DFT results

HSE06 gives a (100)-oriented surface of orthorhombic YTaN2O (Pnma) (film 11.4 angstroms in thickness) an ionisation energy of 6.1 eV. TASK gives a sheet of ZrSSe (Pmn21) (5 layers) (remark: doubtful: the result may owe much to the strain of another method's geometry) an ionisation energy of 6.3 eV. optB86b-vdW predicts that a sheet of RhPCl2 (P3m1) (3 layers) (remark: doubtful) has an ionisation energy of 7.1 eV. r2SCAN gives a sheet of TeSe2 an ionisation energy of 5.8 eV. HSEsol predicts that Fe substituting for Pt in a sheet of PtS2 (platinum disulphide) (Fe doping level: 8.33%) (remark: doubtful) has an ionisation energy of 6.9 eV. r2SCAN predicts that a (100)-oriented surface of orthorhombic ordered HgSe0.6Te0.4 (Imm2) (film 8.9 angstroms in thickness) (remark: doubtful: the cells may differ in a second way, such as a distortion that only some of them made, so their differences needn't come from the stated change) has an ionisation energy of 5.4 eV. HSE06 gives a slab model of the (110) surface of Na2LiCoH6 (thickness: approx. 7 Å) an ionisation energy of 6.1 eV. r²SCAN+D4 gives a (110)-oriented surface of cubic BaSiF6 (barium fluosilicate) (Fm-3m) (film 15.1 angstroms in thickness) an ionisation energy of 7.7 eV. r²SCAN+rVV10 predicts that a (100)-oriented surface of orthorhombic Mg2Cd3S4Se (Imm2) (film 8.2 angstroms in thickness) has an ionisation energy of 6.4 eV. HSE06 predicts that a (100)-oriented surface of orthorhombic LiCaBi (Pnma) (film 11.5 angstroms in thickness) has an ionisation energy of 3.7 eV. r2SCAN gives Sn substituting for Al in a sheet of AlCl3 (aluminium trichloride) (substitution level 1/8) an ionisation energy of 5.9 eV. HSE06 predicts that the (11-20) surface of RbCaCO3F (P-6m2) (7.7 Å film) has an ionisation energy of 6.6 eV. HSE06 predicts that Sn substituting for Zr in a sheet of ZrPtSSe3 (substitution level 1/6) (remark: doubtful) has an ionisation energy of 6.0 eV. r2SCAN gives a 2D sheet of hexagonal TiS2 (titanium disulphide) (P63mc) (5-layer) (remark: doubtful) an ionisation energy of 6.0 eV. HSE06 gives Te substituting for S (next to 1 Sb) in a sheet of SbS2 (1 in 20) (remark: doubtful: the cells may differ in a second way, such as a distortion that only some of them made, so their differences needn't come from the stated change) an ionisation energy of 5.4 eV. PBEsol predicts that the (010) surface of MgHg2Se3 (Imm2) (12.9 Å film) has an ionisation energy of 5.7 eV.